## Ga(OH) insertion step at the H3C–SiH3 bond
OrbMol (a learned potential, on PBE0 structures) results
activation barrier for insertion: 211.46 kJ mol⁻¹
ΔE_rxn: -2.49 kJ mol⁻¹
singlet–triplet splitting of the attacking species: 137.86 kJ mol⁻¹

## B(NH2) insertion step at the H3C–SiH3 bond
ωB97M-V (PySCF) results
activation barrier for insertion: 66.37 kJ mol⁻¹
ΔE_rxn: -268.30 kJ mol⁻¹
singlet–triplet splitting of the attacking species: 219.33 kJ mol⁻¹

## GeH2 insertion step at the H3C–SiH3 bond
ωB97M-V (PySCF) results
activation barrier for insertion: 82.19 kJ mol⁻¹
ΔE_rxn: -132.99 kJ mol⁻¹
singlet–triplet splitting of the attacking species: 116.28 kJ mol⁻¹

## In(CH3) insertion step at the ClH2Si–SnH3 bond
MP2 (PySCF) results
activation barrier for insertion: 61.48 kJ mol⁻¹
ΔE_rxn: -65.07 kJ mol⁻¹
singlet–triplet splitting of the attacking species: 200.55 kJ mol⁻¹

## the insertion of CFI into H3C-GeH3
OrbMol (a learned potential, on PBE0 structures) results
activation barrier for insertion: 77.91 kJ mol⁻¹
ΔE_rxn: -271.86 kJ mol⁻¹
singlet–triplet splitting of the attacking species: 116.46 kJ mol⁻¹

## SiH(NH2) insertion step at the H3C–SiH3 bond
HSE06 (Psi4) results
activation barrier for insertion: 96.07 kJ mol⁻¹
ΔE_rxn: -153.72 kJ mol⁻¹
singlet–triplet splitting of the attacking species: 147.60 kJ mol⁻¹

## SiH2 insertion step at the H3C–SnH3 bond
HSE06 (Psi4) results
activation barrier for insertion: 4.56 kJ mol⁻¹
ΔE_rxn: -272.75 kJ mol⁻¹
singlet–triplet splitting of the attacking species: 65.48 kJ mol⁻¹

## the insertion of GeH(NH2) into H3C-SiH3
CCSD(T) (Psi4, jul-cc-pV(D+d)Z) results
activation barrier for insertion: 157.79 kJ mol⁻¹
singlet–triplet splitting of the attacking species: 183.70 kJ mol⁻¹